Pd_W in a-W36Si14N50, mean over sites
functional: r2SCAN meta-GGA
remark: not checked against measurements; a learned potential made the glass; the glass settled further at some sites
substitutional formation energy referenced to bulk Pd and bulk W: 0.27 eV

monoclinic HfO2 (space group P21/c), Ti on Hf's site next to interstitial Li, net spin 1 μB at charge +2 and 0 μB at charge +1
functional: r2SCAN meta-GGA
remark: the same atoms are lower as another defect; one charge would lose its carrier to a band
mass-weighted lattice relaxation ΔQ between the +2 and +1 charge states: 2.92 amu^½ Å
maximum displacement of any atom between the q = +2 and q = +1 geometries: 0.25 Å

the reaction MoF5* → MoF4* + F* on Si-terminated Mo3Si(110) precovered with 17.7 Mo per nm², 1.35 nm² cell
functional: optB88-vdW//rev-vdW-DF2
remark: the same calculation in rev-vdW-DF2 missed its lab check on clean surfaces' barriers; the clean surface's value is doubtful; further bonds break past the saddle
ΔEa,app (covered − clean), with gas-phase reference states: -3.13 eV

amorphous In-Zn oxide (In:Zn = 1:5), Zn atom (neighbours O at 1.97, 2.00 and 2.02 Å; nearest metal Zn at 2.72 Å; 1.91 Å from the defect) with the most spin in its sphere at an O vacancy with one H 2.1 Å away (charge 0; as H on metal; the missing O was bonded to 4 Zn; the metals nearest to the vacant site are Zn at 1.9 Å, Zn at 2.0 Å, Zn at 2.1 Å, Zn at 2.4 Å and Zn at 2.7 Å)
functional: HSE06 on r2SCAN geometries
remark: a learned potential made the glass; it may ionize in a larger cell; this form is never the stable one in HSE06
atomic s spin population ρs in the PAW sphere: 0.072 electrons
atomic p spin population (PAW sphere): 0.051 electrons
on-site d spin population (PAW sphere): 0.000 electrons

additional N atom in a-Mo2C, in one cell, at the highest saddle of the easiest endless path, with nearby atoms Mo 1.87, Mo 1.98, Mo 2.05 Å away, without zero-point energy
functional: r2SCAN meta-GGA
remark: not checked against measurements; a saddle's energy may be too low, if the glass itself settled; for H in metallic glasses such barriers are mostly above the measured ones; a learned potential made the glass
activation energy of permeability (per atom, from N2 gas): 1.39 eV

rhombohedral perovskite LaAlO3, vacancy–Ca defect pair (VO–CaLa), in its lowest form at each charge
functional: DD-r2SCAN
remark: not checked against measurements
(1+/0) charge transition level above the VBM: 4.27 eV

Ni2Al3 (space group P-3m1), Na migration by the vacancy mechanism, on Ni's site, paired with a vacancy of Ni
functional: RPBE on r2SCAN geometries
remark: not checked against measurements; an upper bound; activation energies built on it missed their lab check
barrier to migration parallel to the (001) plane: 2.29 eV
upper limit on the migration energy for diffusion in all three dimensions: 3.08 eV
maximum saddle-point energy of the dopant-moving jumps, with the lowest dopant–vacancy pair as zero: 1.70 eV

HN(CH3)2 adsorbed on the Pt(111) surface
functional: optB88-vdW//rev-vdW-DF2
remark: the same calculation in rev-vdW-DF2 missed its lab check
Ead (negative = bound): -1.53 eV
formation energy relative to CH4(g), NH3(g) and H2(g): 0.35 eV